Al2NP in P3m1, No. 156, (11-20) slab, t_film = 3.5 Å / DFT-PBEsol / γ_surf 0.50 J m-2